Computed values

| Compound | Symmetry | Case | Functional | Remark | Work function Φ [eV] |
|---|---|---|---|---|---|
| Rh2CuAl3(101) surface | P4/mmm, #123 | film 11.2 angstroms in thickness | vdW-DF-cx | - | 3.99 |
| PtPd4Bi | - | (010) thin film, with a thickness of about 8 Å, orientation given in the ordered crystal's own axes | HSE12 | - | 4.79 |
| Ti2VC(11-20) surface | P63/mmc, #194 | film 5.9 angstroms in thickness | AM05 | - | 2.70 |
| Mg2Y3In(110) surface | P4/mmm, #123 | film 8.0 angstroms in thickness | AM05 | - | 3.03 |
| BaPdGeSi2(100) surface | I4mm, #107 | film 4.4 angstroms in thickness | HSE12s | - | 3.54 |
| SrNiAl2(11-20) surface | R-3m, #166 | film 12.5 angstroms in thickness | r²SCAN | - | 3.48 |
| Hf3ZrIn3(0001) surface | P63/m, #176 | film 12.5 angstroms in thickness | r²SCAN | - | 4.18 |
| Y8Al(100) surface | I4/mmm, #139 | film 10.4 angstroms in thickness | AM05 | - | 2.14 |
| CoAg2Cu3(10-10) surface | P-3m1, #164 | film 4.6 angstroms in thickness | HSE | doubtful | 4.35 |
| MgNi2Al(110) surface | P4/mmm, #123 | film 4.1 angstroms in thickness | HSE | - | 4.13 |
| V4AgS8 | I-4m2 | (001) surface, 4.8 Å film | GGA-PBEsol | - | 5.31 |
| CuAl4 | R-3m | (10-11) surface, 9.7 Å film | DFT-LDA | - | 4.32 |
| TaW2Mo(010) surface | Imm2, #44 | film 6.7 angstroms in thickness | r²SCAN | - | 4.80 |
| NiCu2Si(100) surface | I-4m2, #119 | film 9.0 angstroms in thickness | r²SCAN | - | 4.69 |
| MnCo2 | Cmcm | (010) surface, 19.0 Å film | GGA-PBEsol | - | 5.13 |
| BaCaAu2(110) surface | Fm-3m, #225 | film 5.3 angstroms in thickness | r²SCAN | doubtful | 2.14 |
| half-Heusler ZrNiGe(110) surface | F-43m, #216 | film 10.3 angstroms in thickness | r2SCAN+rVV10 | - | 4.00 |
| MgNiSi(010) surface | Pnma, #62 | film 5.9 angstroms in thickness | r2SCAN+rVV10 | - | 4.33 |
| CaPdCd(100) surface | Pnma, #62 | film 10.8 angstroms in thickness | r2SCAN+D3(BJ)-ATM | - | 3.98 |
| SrAu6Si(10-10) surface | R-3m, #166 | film 5.8 angstroms in thickness | r2SCAN+rVV10 | - | 4.39 |
| YPt2In | P21/m | (100) surface, 10.5 Å film | HSE | - | 3.56 |
| TaPt3Ni(001) surface | C2/c, #15 | film 8.9 angstroms in thickness | r²SCAN | - | 5.16 |
| Ir3Rh | - | (111) thin film, slab thickness of about 9 Å | r²SCAN | - | 5.45 |
| Nb6Mo5Al(001) surface | Immm, #71 | film 6.8 angstroms in thickness | r²SCAN | - | 4.86 |
| MoIr5(010) surface | C2/m, #12 | film 3.8 angstroms in thickness | GGA-PBEsol | - | 5.41 |
| Mg2Ru2Sn(100) surface | P4/mbm, #127 | film 9.9 angstroms in thickness | r²SCAN | - | 3.88 |
| RuNi(11-20) surface | P3m1, #156 | film 5.2 angstroms in thickness | HSE | doubtful | 4.34 |
| Mg2NiSi(10-10) surface | P63/mmc, #194 | film 7.1 angstroms in thickness | v2-sregTM | - | 3.59 |
| CaHgSn(10-10) surface | P63mc, #186 | film 12.5 angstroms in thickness | r²SCAN | doubtful | 4.14 |
| Zr2AuGe2(100) surface | P4/mbm, #127 | film 3.4 angstroms in thickness | HISS | - | 4.84 |
| LaAu2Zn2(100) surface | I4/mmm, #139 | film 6.1 angstroms in thickness | GGA-PBEsol | - | 3.67 |
| Ti3InS6(11-20) surface | R-3, #148 | film 11.6 angstroms in thickness | TM | - | 5.05 |